First-principles data

Calculations on the band of the umbrella of CH3 bonded to N (3 modes per cell) at the reacting site after the step N-H* + Hf(NEtMe)4 → N-Hf(NEtMe)3* + HNEtMe on (101) facet of SiO2 (α-cristobalite) terminated by NH2 at an areal density of 4.9 nm⁻² (1.6 nm² cell) with PBEsol (remark: not checked against measurements; one of several forms of this termination; the product may have lower forms) yield an infrared band strength per cell for out-of-plane polarisation of 1.9 km/mol.
Calculations on the gas-phase dissociative ionization e⁻ + SiMe2(tBu) → SiMe2⁺ + tBu + 2 e⁻ with r2SCAN-D4//ωB97X-D3(BJ) (remark: not checked against measurements) yield a thermochemical threshold at 0 K of 9.78 eV.
Calculations on the reaction Si-O + H2 → Si-H + H-O of one molecule with one Si-O bond in hydrogen-free silicon oxycarbide glass with 9 atomic percent carbon (simulated as Si42C10O64) (at one 1.63 Å bond picked as typical, with the attacked Si bonded to 4 O, and the leaving O to 2 Si at an angle of 134° to the bond) with r2SCAN+rVV10 (remark: the glass is a bond-switching model) yield a ZPE correction to the energy of the reactant complex (relative to the isolated molecule and pristine glass) of 0.14 eV, a ΔZPE‡ relative to the separated gas molecule and glass host of 0.12 eV and a ΔE_ZPE for the reaction (starting from the free gas and the empty glass) of 0.27 eV.
Calculations on a free-standing (110) slab, 2.95 nm thick, of RuAl (ruthenium monoaluminide) in Pm-3m (14 atomic layers) with r2SCAN (remark: not checked against measurements; magnetic here, unlike the bulk, perhaps spuriously) yield an excess energy with respect to bulk at 0 K of 0.137 eV atom⁻¹ and an excess energy per unit nominal surface area at 0 K of 2.45 J/m2.
Calculations on the surface reaction MoO(ads) → Mo(ads) + O(ads) on Mo(111) with r2SCAN+rVV10//rev-vdW-DF2 (remark: this method puts whole depositions too far uphill) yield a reaction energy for separately adsorbed reactants and products of 0.22 eV.
Calculations on nitrogen at the phosphorus position in InP (indium(III) phosphide) (neutral) with HSE06 (partly with r2SCAN force constants) + T-matrix (remark: not checked against measurements) yield a frequency of resonant phonon scattering of 3.0 THz.
With r2SCAN on HSE06 geometries, we obtain for a carbon divacancy in 4H-carborundum (4H polytype, charge +1, spin 1/2, on the hexagonal site of C and the quasi-cubic site of C, about Cs symmetry, nucleus: C with 4 Si at 1.87 to 2.03 Å, 3.43 Å from the atom with the most spin, mean of 2 alike) a spin density integrated over the atom's Voronoi cell of 0.047 electrons.
With r2SCAN + T-matrix and Boltzmann transport, we obtain for tungsten at the aluminum position in sapphire (aluminium oxide) (charge +3, no free-carrier scattering, 1e20 defects/cm³) (remark: this method missed its lab check on dopants that give free carriers; the defect's scattering is probably a little low) an average defect scattering rate of 2 THz phonons from the force-constant difference alone of 1.3 ns⁻¹, an average defect scattering rate of 3 THz phonons from the force-constant difference alone of 7.9 ns⁻¹, an average defect scattering rate of 4 THz phonons from the force-constant difference alone of 32 ns⁻¹, an average defect scattering rate of 6 THz phonons from the force-constant difference alone of 230 ns⁻¹, an average defect scattering rate of 8 THz phonons from the force-constant difference alone of 210 ns⁻¹ and an average defect scattering rate of 12 THz phonons from the force-constant difference alone of 190 ns⁻¹.
With LDA on r2SCAN+rVV10 geometries, we obtain for a free-standing (010) film of 4 cation layers cut from brookite (Pbca) TiO2 (indexed on a 9.2 × 5.4 × 5.1 Å cell, bare) (remark: not checked against measurements) a γ_surf (mean of both faces) of 1.2 J/m2 and an abs. face-to-face vacuum-level offset of 0.00 eV.
Calculations on NaCl-type Al0.75Sc0.25N with In substituting 12.5% of the cations (stress-free, one quasi-random Al30Sc12In6N48 cell) with r2SCAN (remark: the same calculation in r2SCAN+rVV10 missed its lab check) yield an energy above the wurtzite phase of 279.5 meV per formula unit.
With transition-state theory on r2SCAN+rVV10, we obtain for the reaction As-As + H2O → As-OH + H-As of one molecule with one As-As bond in As2Se3 in the amorphous state (at one 2.57 Å bond picked as typical, with the attacked As bonded to 2 Se and 1 As, and the leaving As to 2 Se and 1 As at angles of 96° and 97° to the bond) (remark: not checked against measurements; a learned potential made the glass; the highest of 2 saddles; a higher saddle may lie on the way; no tunnelling or back reaction) a log10 of the frequency factor in s⁻¹ at 900 °C, zero-point term included of 12.6.
With HSE06 ΔSCF on r2SCAN geometries, we obtain for a Ga atom (with a share of the trapped electrons; neighbours O at 1.94, 2.01 and 2.05 Å; nearest metal In at 2.68 Å; 1.8 Å from the defect) at an O vacancy holding one H (charge -1; as H on metal; the missing O was bonded to 1 In and 2 Ga; nearest metals Ga at 1.8 Å, Ga at 1.8 Å, In at 2.1 Å, Ga at 3.6 Å and Ga at 3.6 Å) in amorphous In-Ga-Zn oxide (In:Ga:Zn = 2:3:1) (remark: not checked against measurements; a learned potential made the glass; it may ionize in a larger cell; metals trap two of the electrons, and in HSE06 such forms are almost never as stable as charge +1; without the cell's charged background, about 0.2 eV higher per unit of positive charge) a Ga 2p core-level binding energy shift relative to the Ga average in the defect-free film of -0.57 eV.